DFT results

| compound | symmetry | system | theory | result |
|---|---|---|---|---|
| orthorhombic caesium iodate (CsIO3) | Pmn21 | carriers: both | a calculation of masses (PBEsol's bands fitted to HSE06's, with spin-orbit coupling) | minimum vertical separation between the two lowest conduction bands near the CBM (HSE06) 0.39 eV; ⟨mh*⟩ (HSE06) 0.87 m_e; HSE06 hole effective mass along the lightest direction 0.60 m_e; largest principal hole effective mass (HSE06) 1.30 m_e; m*_DOS,h (HSE06) 0.86 m_e; assured hole density-of-states effective mass (HSE06) 0.86 m_e |
| monoclinic Sr3SnSeS3 | Cm | carriers: both | a calculation of masses (PBEsol's bands fitted to HSE06's, with spin-orbit coupling) | minimum vertical separation between the two lowest conduction bands near the CBM (HSE06) 0.27 eV; ⟨mh*⟩ (HSE06) 0.24 m_e; HSE06 hole effective mass along the lightest direction 0.11 m_e; largest principal hole effective mass (HSE06) 5.10 m_e; m*_DOS,h (HSE06) 0.67 m_e; assured hole density-of-states effective mass (HSE06) 0.67 m_e |
| Ca2HfS4 | Pbam | carriers: electrons | a calculation of masses (PBEsol's bands fitted to HSE06's, without spin-orbit coupling) | minimum vertical separation between the two lowest conduction bands near the CBM (HSE06) 0.00 eV |